Within ωB97M-V//r2SCAN+rVV10, the reaction Zn* + F* + C2H6(g) → Zn(C2H5)* + HF(g) at a top Zn atom (originally bonded to 5 F) on (110) ZnF2 (1.65 nm^2 surface supercell) (remark: not checked against measurements; a state may be metastable) is found to have a reaction energy for uptake of the ligand of 2.14 eV.
The reaction Al(NMe2)2* + F* + HNMe2(g) → Al(NMe2)3* + HF(g) at a top Al atom (originally bonded to 4 F and 2 O) on non-crystalline AlOF (on a reconstructed surface, cell area 1.39 nm²) was studied in HSE06-D3(BJ)//r2SCAN+rVV10 (remark: not checked against measurements; a state may be metastable; one site of one small amorphous model), where its reaction energy for uptake of the ligand equals 2.98 eV.
The reaction Hf(NH2)* + F* + NH3(g) → Hf(NH2)2* + HF(g) at a top Hf atom (originally bonded to already come out onto the surface, 6.3 Å from its site, and has 6 F) on surface-fluorinated monoclinic HfO2(-111) (F coverage: 18.3 atoms/nm²) (on a reconstructed surface, cell area 1.31 nm²) was studied in rev-vdW-DF2//r2SCAN+rVV10 (remark: not checked against measurements; the surface has many rebuilt forms, and lower ones may exist; the surface is metastable, as it has a lower form), where its reaction energy for uptake of the ligand equals 0.94 eV.
Within rev-vdW-DF2//r2SCAN+rVV10, the reaction Si* + F* + HCl(g) → SiCl* + HF(g) at a top Si atom (originally bonded to 3 O and 1 F) on low-cristobalite SiO2(101) with 4.9 F per nm² (1.63 nm^2 surface supercell) (remark: not checked against measurements) is found to have a reaction energy for uptake of the ligand of 0.48 eV.
Within r2SCAN+rVV10, the reaction Sc* + F* + H(Me2amd)(g) → Sc(Me2amd)* + HF(g) (Me2amd = N,N'-dimethylacetamidinate) at a top Sc atom (originally bonded to 5 F) on ScF3(100) at its fivefold site (1.62 nm^2 surface supercell) (remark: not checked against measurements) is found to have a reaction energy for uptake of the ligand of -0.22 eV.
Within RPBE//r2SCAN+rVV10, the reaction NiI* + Cl* + HI(g) → NiI2* + HCl(g) at a top Ni atom (originally bonded to 5 Cl) on (10-14) NiCl2 (1.44 nm^2 surface supercell) (remark: not checked against measurements) is found to have a reaction energy for uptake of the ligand of -0.06 eV.
Within RPBE//r2SCAN+rVV10, the reaction Y* + F* + SiI4(g) → YI* + SiFI3(g) at a top Y atom (originally bonded to 8 F) on (010) YF3 (1.66 nm^2 surface supercell) (remark: not checked against measurements) is found to have a reaction energy for uptake of the ligand of 0.00 eV.
Within ωB97M-V//r2SCAN+rVV10, the reaction Al(CH3COO)* + CH3COOH(g) → Al(CH3COO)2* + H* (on O) at a top Al atom (originally bonded to 3 O) on clean (0001)-oriented α-Al2O3 slab (1.37 nm^2 surface supercell) (remark: not checked against measurements) is found to have a reaction energy for uptake of the ligand of -3.72 eV.
Within ωB97M-V//r2SCAN+rVV10, the reaction Ti* + Hhfac(g) → Ti(hfac)* + H* (on O) at a top Ti atom (originally bonded to 5 O) on pristine anatase TiO2(101) (1.55 nm^2 surface supercell) (remark: not checked against measurements) is found to have a reaction energy for uptake of the ligand of -1.52 eV.
Within ωB97M-V//r2SCAN+rVV10, the reaction Zr(acac)* + F* + Hacac(g) → Zr(acac)2* + HF(g) at a top Zr atom (originally bonded to 6 F) on non-crystalline ZrF4 (1.39 nm^2 surface supercell) (remark: not checked against measurements; a state may be metastable; crowded by its periodic images; one site of one small amorphous model) is found to have a reaction energy for uptake of the ligand of -0.63 eV.
The reaction Ni(CH3COO)* + CH3COOH(g) → Ni(CH3COO)2* + H* (on O) at a top Ni atom (originally bonded to 5 O) on (100)-oriented NiO with a clean surface (1.38 nm^2 surface supercell) was studied in rev-vdW-DF2//r2SCAN+rVV10 (remark: not checked against measurements), where its reaction energy for uptake of the ligand equals -0.72 eV.
The reaction Al* + pyridine(g) → Al(py)* (py = pyridine) at the added Al atom (originally bonded to 5 F) on α-AlF3(01-12) carrying one AlF3 adspecies (1.92 nm^2 surface supercell) was studied in RPBE//r2SCAN+rVV10 (remark: not checked against measurements; a state may be metastable), where its reaction energy for uptake of the ligand equals -0.27 eV.
Within rev-vdW-DF2//r2SCAN+rVV10, the reaction Ag* + Cl* + Hacac(g) → Ag(acac)* + HCl(g) at a top Ag atom (originally bonded to 4 Cl) on AgCl(100) (1.81 nm² cell) (remark: not checked against measurements; the whole slab distorted, so it may not be the real surface) is found to have a reaction energy for uptake of the ligand of 0.82 eV.
The reaction GaCl2* + F* + HCl(g) → GaCl3* + HF(g) at a top Ga atom (originally bonded to 6 F) on hexacoordinate site on the (01-12) face of GaF3 (2.01 nm^2 surface supercell) was studied in ωB97M-V//r2SCAN+rVV10 (remark: not checked against measurements; a state may be metastable), where its reaction energy for uptake of the ligand equals 0.56 eV.
The reaction Hf(CF3COO)3* + CF3COOH(g) → Hf(CF3COO)4* + H* (on O) at a top Hf atom (originally bonded to 6 O) on unmodified (-111) face of monoclinic-phase HfO2 (1.31 nm^2 surface supercell) was studied in r2SCAN+rVV10 (remark: not checked against measurements; a state may be metastable), where its reaction energy for uptake of the ligand equals -1.17 eV.
The reaction Hf(acac)3* + F* + Sn(acac)2(g) → Hf(acac)4* + SnF(acac)(g) at a top Hf atom (originally bonded to 6 F) on HfF4(100) (1.52 nm² cell) was studied in rev-vdW-DF2//r2SCAN+rVV10 (remark: not checked against measurements; a state may be metastable; crowded by its periodic images), where its reaction energy for uptake of the ligand equals 0.52 eV.
Within r2SCAN+rVV10, the reaction Cu* + CO(g) → Cu(CO)* at a top Cu atom (originally bonded to 4 Cl) on (001) CuCl2 (1.67 nm^2 surface supercell) (remark: not checked against measurements; a lower magnetic state may exist; an electron also moves, which the equation doesn't show; its electronic state is in doubt) is found to have a reaction energy for uptake of the ligand of 0.59 eV.
Within rev-vdW-DF2//r2SCAN+rVV10, the reaction Hf* + F* + Si(CH3)3(OCH3)(g) → Hf(OCH3)* + SiF(CH3)3(g) at a top Hf atom (originally bonded to 6 F) on (100) HfF4 (1.52 nm^2 surface supercell) (remark: not checked against measurements) is found to have a reaction energy for uptake of the ligand of -0.57 eV.
The reaction In(HCOO)* + F* + HCOOH(g) → In(HCOO)2* + HF(g) at a top In atom (originally bonded to 6 F) on InF3(01-12) (1.17 nm² cell) was studied in HSE06-D3(BJ)//r2SCAN+rVV10 (remark: not checked against measurements; a state may be metastable), where its reaction energy for uptake of the ligand equals -0.08 eV.
Within RPBE//r2SCAN+rVV10, the reaction Co* + Hhfac(g) → Co(hfac)* + H* (on O) at a top Co atom (originally bonded to 5 O) on bare CoO(100) (1.42 nm² cell) (remark: not checked against measurements) is found to have a reaction energy for uptake of the ligand of -0.10 eV.
The reaction SnCl* + F* + HCl(g) → SnCl2* + HF(g) at a top Sn atom (originally bonded to 5 O and 1 F) on fluorinated rutile SnO2(110), with 9.3 F per nm² (1.29 nm² cell) was studied in HSE06-D3(BJ)//r2SCAN+rVV10 (remark: not checked against measurements; a state may be metastable; sensitive to the slab's thickness), where its reaction energy for uptake of the ligand equals 2.34 eV.
The reaction Zn(acac)* + Hacac(g) → Zn(acac)2* + H* (on O) at a top Zn atom (originally bonded to 3 O) on clean w-ZnO(10-10) (1.34 nm^2 surface supercell) was studied in ωB97M-V//r2SCAN+rVV10 (remark: not checked against measurements; a state may be metastable; crowded by its periodic images), where its reaction energy for uptake of the ligand equals -1.83 eV.
The reaction Ca(Me2amd)* + H(Me2amd)(g) → Ca(Me2amd)2* + H* (on O) (Me2amd = N,N'-dimethylacetamidinate) at a top Ca atom (originally bonded to 5 O) on (100)-oriented CaO with a clean surface (1.37 nm^2 surface supercell) was studied in HSE06-D3(BJ)//r2SCAN+rVV10 (remark: not checked against measurements; a state may be metastable), where its reaction energy for uptake of the ligand equals -1.31 eV.
The reaction Al* + F* + Hacac(g) → Al(acac)* + HF(g) at a top Al atom (originally bonded to 3 N and 3 F) on AlN(0001), with three F for every four top Al atoms (1.33 nm^2 surface supercell) was studied in r2SCAN+rVV10 (remark: not checked against measurements; the polar slab has an unscreened field), where its reaction energy for uptake of the ligand equals -2.20 eV.